## ordered Mg0.4Cd0.6S (R3m), copper dopant on a magnesium site (site 1 of 2), 1 in 8
r2SCAN results
net μ_spin per cell: 1 Bohr magnetons
max. atomic spin moment m_s: 0.458 Bohr magnetons

## K3TaSeTe3 (R3m), Sb substituting for Te, 1 in 12
rMS-RPBEl results
net μ_spin per cell: 0.999 Bohr magnetons
max. atomic spin moment m_s: 0.242 Bohr magnetons

## Ba3Sc2Sb4 (C2/m), neutral antimony vacancy (3-fold site), 36-atom cell
PBEsol results
remark: doubtful: the moment doesn't fit the electron count, so bands are partly filled on this k-mesh
net μ_spin per cell: 1.427 Bohr magnetons
max. atomic spin moment m_s: 0.153 Bohr magnetons

## rubidium hydrogen sulfide (RbHS) (R3m), neutral rubidium vacancy, 36-atom cell
PBEsol results
remark: doubtful
net μ_spin per cell: 0.288 Bohr magnetons
max. atomic spin moment m_s: 0.009 Bohr magnetons

## IGZO (InGaZnO4) (R3m), niobium dopant on an indium site, 1 in 4
r2SCAN results
remark: doubtful: the moment doesn't fit the electron count, so bands are partly filled on this k-mesh
net μ_spin per cell: 1.508 Bohr magnetons
max. atomic spin moment m_s: 0.858 Bohr magnetons

## Li2MgTiO4 (I-4m2), neutral O vacancy (6-fold site), 40-atom cell
r2SCAN results
net μ_spin per cell: 2 Bohr magnetons
max. atomic spin moment m_s: 0.216 Bohr magnetons

## IrRh2CoO8 (Cmmm), neutral rhodium vacancy, 24-atom cell
r2SCAN results
remark: doubtful
net μ_spin per cell: 4.086 Bohr magnetons

## ordered Hg0.5Zn0.5C2N2Se2 (P1), neutral native nitrogen interstitial, 28-atom cell
LDA+U results
net μ_spin per cell: 1 Bohr magnetons
max. atomic spin moment m_s: 0.162 Bohr magnetons

## CsGdS2 (P63/mmc), neutral Cs vacancy, 32-atom cell
r2SCAN results
net μ_spin per cell: 55 Bohr magnetons
max. atomic spin moment m_s: 7.000 Bohr magnetons

## potassium tetrafluoroargentate(III) (KAgF4) (I4/mcm), neutral native silver interstitial, 24-atom cell
PBEsol+D3(BJ) results
remark: doubtful
net μ_spin per cell: 0.000 Bohr magnetons
max. atomic spin moment m_s: 0.000 Bohr magnetons

## CrNi8 (I4/mmm), zinc dopant on a nickel site (next to 1 Cr and 11 Ni), 1 in 24
BEEF-vdW results
remark: doubtful
net μ_spin per cell: 0.276 Bohr magnetons

## cadmium chromium sulfide (CdCr2S4) (I4_1/amd), antimony dopant on a cadmium site, 1 in 4
r2SCAN results
net μ_spin per cell: 25 Bohr magnetons
max. atomic spin moment m_s: 3.189 Bohr magnetons